Simulation summary

r2SCAN on HSE06 geometries predicts that a Fe atom occupying a Ti lattice site in anatase titanium dioxide (charge -2, spin 2, about D2d symmetry, nucleus: Ti with 6 O at 1.83 to 2.00 Å, 3.75 Å from the atom with the most spin, mean of 4 alike) (remark: hardly checked against measurements for such a metal; in a test radical the isotropic part was over 25% off the all-electron value) has an isotropic ⁴⁷Ti hyperfine coupling a of -0.80 MHz and an axial ⁴⁷Ti hyperfine coupling b (A∥ = a + 2b) of 0.21 MHz.